DFT results

With r²SCAN+SOC, we obtain for dihafnium silicide (#140) (+1% axial strain in the [110] direction) an average DOS within approximately ±0.2 eV of the Fermi level of 0.337 states/eV per atom, an E(ε) − E(0) of 1.378 meV/atom and an axial stress under uniaxial loading (tensile positive) of 2.386 GPa.
With M06-SX, we obtain for SrY2Al9 (#166) an average DOS within approximately ±0.4 eV of the Fermi level of 0.327 states/eV per atom.
Calculations on ZrNiSi (#139) with r²SCAN yield a mean atomic volume of 15 Å3/atom.
Calculations on Ir3PtGa4 (P4/mmm) with r²SCAN+SOC yield a calculated band gap Eg of 0.0 eV.
With PET-MAD-S 1.6 (machine-learned potential), we obtain for Ba2SrSO6 (#225) (under an applied pressure of 4.5 GPa) a mean atomic volume of 13 Å3/atom.
With PBEsol, we obtain for CdAl4As4S (#160) (-0.5% biaxial strain parallel to (10-10)) a mean atomic volume of 23 Å3/atom.
Calculations on ZnZr3N4 (#139) (at the lattice parameters of MgZr3N4) with r²SCAN+D3(BJ)+SOC yield an average DOS within approximately ±0.2 eV of the Fermi level of 0.229 states/eV per atom.
With HSE06, we obtain for LiSc2TaO6 (R3) a mean atomic volume of 12 Å3/atom.
Calculations on SrAu6F8 (#148) with r²SCAN yield a calculated density of 9.903 g/cm^3, an average nearest-neighbour interatomic distance of 2.203 Å, a unit-cell parameter a of 9.652 Å, a lattice parameter c of 8.863 Å and an average Au-site bond length (7 nearest neighbors) of 2.609 Å.
With HSE06, we obtain for BaZn3Ga (#107) a formation enthalpy of -0.3 eV atom⁻¹.
Calculations on InMnGaF6 (P312) (-1.5% biaxial strain in the (0001) plane) with PET-OMat-S (machine-learned potential) yield a mean atomic volume of 17 Å3/atom.
Calculations on SrHgF4 (#129) (superlattice with a 2 + 2 repeat) with LDA (remark: doubtful: it includes the strain energy of another functional's geometry) yield a formation enthalpy of -2.9 eV atom⁻¹.
Calculations on ordered Si0.5Ge0.5O2 (#109) with HSE06+BSE yield a refractive index at λ = 589 nm from the Bethe–Salpeter equation of 1.862.
With r²SCAN, we obtain for ordered NiGa0.5Al0.5 (#225) a mean atomic volume of 12 Å3/atom.
Calculations on CaPdAs (#187) with RPA@r²SCAN yield a formation enthalpy of -1.0 eV atom⁻¹.
With PBEsol, we obtain for PbGe2Br6 (#12) (remark: doubtful: it relaxed to a cell whose proportions differ from the given one's by over 8%) an electron effective mass of 0.65 mₑ.